compound, symmetry, system, theory, remark, highest phonon wavenumber at q = 0 (without LO–TO splitting) [cm⁻¹], measured
trigonal Se, P3121, "+1.5% uniaxial strain along [1-100], other dimensions held", r2SCAN+D3(BJ), doubtful: it relaxed to a cell whose proportions differ from the given one's by over 8%; without LO-TO splitting, 237, "unstrained Se (trigonal, P3121): highest zone-centre phonon = 237 cm⁻¹ (A1 Raman)"